Ba3Y(BO3)3 (R-3), at 300 K by DFT-r2SCAN → a-axis lattice thermal conductivity 1.6 W m⁻¹ K⁻¹, b-axis lattice thermal conductivity 1.6 W m⁻¹ K⁻¹, lattice thermal conductivity along [001] 1.9 W m⁻¹ K⁻¹
AgZn2AlSe4 (I-42m, tetragonal), temperature: 300 K by DFT-r2SCAN → lattice component of thermal conductivity (κ_l) 3.1 W m⁻¹ K⁻¹, lattice thermal conductivity κ_l in the absence of isotopic disorder 3.2 W m⁻¹ K⁻¹, phonon thermal conductivity κ_ph in grains of size 100 nm 1.8 W m⁻¹ K⁻¹, phonon thermal diffusivity D_ph 1.9 mm²/s, isochoric heat capacity Cv 1.64 MJ/(m³ K), heat-capacity-weighted relative anharmonic linewidth (% of phonon frequency) 2.0